{"formula": "PdGeSe", "sg": "P213", "xc": "r²SCAN", "ρ_calc [g/cm³]": 7.62, "cohesive energy [eV/atom]": 3.91}
{"formula": "monoclinic CaMgAl2Si2N6", "sg": "Pc, #7", "xc": "r²SCAN", "ρ_calc [g/cm³]": 3.21, "energy relative to competing phases [meV atom⁻¹]": 27, "cohesive energy [eV/atom]": 5.55}
{"formula": "orthorhombic InAsO3", "sg": "Pnma, #62", "xc": "r²SCAN", "ρ_calc [g/cm³]": 6.30, "energy relative to competing phases [meV atom⁻¹]": 43, "cohesive energy [eV/atom]": 4.27}
{"formula": "triclinic SrAlSi5O2N7", "sg": "P1, #1", "xc": "r²SCAN", "ρ_calc [g/cm³]": 3.27, "energy relative to competing phases [meV atom⁻¹]": 21, "cohesive energy [eV/atom]": 5.99}
{"formula": "tetragonal Zn2GeSiAs4", "sg": "I-4, #82", "xc": "r²SCAN", "ρ_calc [g/cm³]": 5.01, "energy relative to competing phases [meV atom⁻¹]": 0, "cohesive energy [eV/atom]": 3.13}
{"formula": "cubic Lu5Se6S2", "sg": "P4332, #212", "xc": "r²SCAN+rVV10", "ρ_calc [g/cm³]": 6.82, "energy relative to competing phases [meV atom⁻¹]": 92, "cohesive energy [eV/atom]": 5.47, "N(EF) [per eV per atom]": 0.41}
{"formula": "rhombohedral GaAlO3", "sg": "R-3, #148", "xc": "r²SCAN", "ρ_calc [g/cm³]": 5.30, "energy relative to competing phases [meV atom⁻¹]": 13, "cohesive energy [eV/atom]": 5.68}
{"formula": "orthorhombic Y6Ge5Te", "sg": "Cmcm, #63", "xc": "r²SCAN", "ρ_calc [g/cm³]": 5.94, "energy relative to competing phases [meV atom⁻¹]": 51, "cohesive energy [eV/atom]": 4.94, "N(EF) [per eV per atom]": 0.48}
{"formula": "Li2Al2SeS3", "sg": "C2", "xc": "r²SCAN", "ρ_calc [g/cm³]": 2.45, "energy relative to competing phases [meV atom⁻¹]": 5, "cohesive energy [eV/atom]": 4.13}
{"formula": "tetragonal VNi", "sg": "P4/mmm, #123", "xc": "OFR2", "ρ_calc [g/cm³]": 7.94, "N(EF) [per eV per atom]": 0.89}
{"formula": "trigonal RhAuGe2", "sg": "P-3m1, #164", "xc": "r²SCAN", "ρ_calc [g/cm³]": 10.61, "energy relative to competing phases [meV atom⁻¹]": 106, "cohesive energy [eV/atom]": 4.33, "N(EF) [per eV per atom]": 0.44}
{"formula": "rhombohedral W3Sb2O12", "sg": "R32, #155", "xc": "r²SCAN+U+rVV10", "ρ_calc [g/cm³]": 6.79, "energy relative to competing phases [meV atom⁻¹]": 42}
{"formula": "trigonal Ca2Hf2Al6C7", "sg": "P-3m1, #164", "xc": "r²SCAN", "ρ_calc [g/cm³]": 4.98, "cohesive energy [eV/atom]": 5.84, "N(EF) [per eV per atom]": 0.091}
{"formula": "trigonal Ag7Al2", "sg": "P-3m1, #164", "xc": "r²SCAN", "ρ_calc [g/cm³]": 8.85, "cohesive energy [eV/atom]": 3.04, "N(EF) [per eV per atom]": 0.267}
{"formula": "trigonal Pt2Ga2Al", "sg": "P-3m1, #164", "xc": "r²SCAN+rVV10", "ρ_calc [g/cm³]": 11.54, "energy relative to competing phases [meV atom⁻¹]": 33, "cohesive energy [eV/atom]": 5.19, "N(EF) [per eV per atom]": 0.18}
{"formula": "trigonal Zr30In5BBi18", "sg": "P-31m, #162", "xc": "r²SCAN", "ρ_calc [g/cm³]": 9.53, "energy relative to competing phases [meV atom⁻¹]": 12, "cohesive energy [eV/atom]": 4.74, "N(EF) [per eV per atom]": 0.39}
{"formula": "rhombohedral Pt2Bi3Br2", "sg": "R-3m, #166", "xc": "r²SCAN+D4", "ρ_calc [g/cm³]": 10.25, "energy relative to competing phases [meV atom⁻¹]": 123, "N(EF) [per eV per atom]": 0.35}
{"formula": "rhombohedral Pb15GdAsS15", "sg": "R-3m, #166", "xc": "r²SCAN+rVV10", "ρ_calc [g/cm³]": 7.56, "energy relative to competing phases [meV atom⁻¹]": 11, "cohesive energy [eV/atom]": 3.86}
{"formula": "tetragonal Ti3Mo3Hg", "sg": "P4/nmm, #129", "xc": "r²SCAN", "ρ_calc [g/cm³]": 9.06, "cohesive energy [eV/atom]": 4.56, "N(EF) [per eV per atom]": 1.097}
{"formula": "monoclinic Mg2As2O7", "sg": "C2, #5", "measured": "Mg2As2O7 (thortveitite type, C2/m): density = 3.982 g/cm³ (directly measured density)", "xc": "r²SCAN", "ρ_calc [g/cm³]": 3.97, "cohesive energy [eV/atom]": 4.69}
{"formula": "rhombohedral Mg10ZnO10(OH)F", "sg": "R-3m, #166", "xc": "r²SCAN+rVV10", "ρ_calc [g/cm³]": 3.81, "energy relative to competing phases [meV atom⁻¹]": 28, "cohesive energy [eV/atom]": 5.10}
{"formula": "chalcopyrite ZnGeP2", "measured": "density = 4.17 g/cm³ (chalcopyrite)", "xc": "r²SCAN+rVV10", "ρ_calc [g/cm³]": 4.21, "energy relative to competing phases [meV atom⁻¹]": -44, "cohesive energy [eV/atom]": 3.49}
{"formula": "InGaO3", "sg": "Pna21", "xc": "LDA", "ρ_calc [g/cm³]": 7.50, "energy relative to competing phases [meV atom⁻¹]": 44}
{"formula": "tetragonal Cs4Hg2Br3", "sg": "P4/mmm, #123", "xc": "r²SCAN+rVV10", "ρ_calc [g/cm³]": 5.55, "energy relative to competing phases [meV atom⁻¹]": 41, "cohesive energy [eV/atom]": 2.43, "N(EF) [per eV per atom]": 0.16}
{"formula": "orthorhombic Ba6La2Al3IrO15", "sg": "Cmc21, #36", "xc": "r²SCAN", "ρ_calc [g/cm³]": 6.32, "energy relative to competing phases [meV atom⁻¹]": -4, "cohesive energy [eV/atom]": 6.02}
{"formula": "Fe5Al3", "sg": "Cmmm", "xc": "r²SCAN", "ρ_calc [g/cm³]": 5.96, "energy relative to competing phases [meV atom⁻¹]": 49, "cohesive energy [eV/atom]": 4.45, "N(EF) [per eV per atom]": 0.54}
{"formula": "tetragonal Mn2Co2Ni2SnGe", "sg": "P-4m2, #115", "xc": "r²SCAN", "ρ_calc [g/cm³]": 8.61, "energy relative to competing phases [meV atom⁻¹]": 17, "cohesive energy [eV/atom]": 4.29, "N(EF) [per eV per atom]": 0.25}
{"formula": "tetragonal Ti2ReN4", "sg": "P4/nmm, #129", "xc": "PBEsol", "ρ_calc [g/cm³]": 7.86, "energy relative to competing phases [meV atom⁻¹]": 129, "N(EF) [per eV per atom]": 0.28}
{"formula": "monoclinic Ag2Ni2AsO6", "sg": "C2/m, #12", "xc": "r²SCAN", "ρ_calc [g/cm³]": 6.22, "energy relative to competing phases [meV atom⁻¹]": 34, "cohesive energy [eV/atom]": 4.14, "N(EF) [per eV per atom]": 0.35}
{"formula": "β-GeTe", "measured": "density = 5.97 g/cm³ (NaCl type, solid at the melting point)", "xc": "rev-vdW-DF2", "ρ_calc [g/cm³]": 6.16, "energy relative to competing phases [meV atom⁻¹]": 15}
{"formula": "MgGeO3", "sg": "R3c", "measured": "MgGeO3 (ilmenite, R-3): density = 4.97 g/cm³", "xc": "r²SCAN", "ρ_calc [g/cm³]": 5.08, "energy relative to competing phases [meV atom⁻¹]": 69, "cohesive energy [eV/atom]": 5.08}
{"formula": "tetragonal AcNb2Te", "sg": "P4/mmm, #123", "case": "no spin", "xc": "r²SCAN+rVV10", "ρ_calc [g/cm³]": 8.29, "cohesive energy [eV/atom]": 5.52, "N(EF) [per eV per atom]": 0.743}